Crystal & Symmetry & Case & Functional & Remark & Result \\
\hline
monoclinic hafnium(IV) oxide & P2$_{1}$/c, monoclinic & nitrogen incorporated on the oxygen sublattice, 3-coordinated O site, defect charge +4, 1 unpaired electron, N off-centre in a vacancy–interstitial-like configuration, phonon scattering by free carriers omitted, directional average & HSE06 (partly with r²SCAN force constants) + T-matrix and Boltzmann transport & the same calculation in r2SCAN missed its lab check on dopants that give free carriers; the defect's scattering is probably a little low; leaves out scattering by the defect's spin or reorientation; the host's anharmonic force constants fit less well than usual & lattice thermal conductivity at 300 K (1e17 defects/cm³) 13.0 W/(m K); lattice thermal conductivity at 300 K (1e18 defects/cm³) 13.0 W/(m K); lattice thermal conductivity at 300 K (1e19 defects/cm³) 12.5 W/(m K); lattice thermal conductivity at 300 K (1e20 defects/cm³) 9.50 W/(m K); lattice thermal conductivity at 300 K (1e21 defects/cm³) 4.56 W/(m K) \\
wurtzite indium mononitride & - & arsenic incorporated on the nitrogen sublattice, isotropic average, with 1e20 neutral defects per cm³ & r²SCAN + T-matrix and Boltzmann transport & this method missed its lab check & lattice thermal conductivity at 300 K (free paths limited by boundaries to 20 nm) 9.67 W/(m K); lattice thermal conductivity at 300 K (free paths limited by boundaries to 100 nm) 20.8 W/(m K); lattice thermal conductivity at 300 K (free paths limited by boundaries to 1000 nm) 37.6 W/(m K) \\
3C-carborundum & F-43m, cubic & chlorine incorporated on the carbon sublattice, +2 charge state with 1 unpaired e⁻, excluding scattering by free carriers & PBEsol (partly with r²SCAN force constants) + T-matrix and Boltzmann transport & the same calculation in r2SCAN missed its lab check on dopants that give free carriers; the defect's scattering is probably a little low; leaves out scattering by the defect's spin or reorientation; may not be converged in the phonon mesh; from a small supercell, whose images affect the defect strongly & lattice thermal conductivity at 300 K (1e17 defects/cm³) 481 W/(m K); lattice thermal conductivity at 300 K (1e18 defects/cm³) 468 W/(m K); lattice thermal conductivity at 300 K (1e19 defects/cm³) 388 W/(m K); lattice thermal conductivity at 300 K (1e20 defects/cm³) 226 W/(m K); lattice thermal conductivity at 300 K (1e21 defects/cm³) 105 W/(m K) \\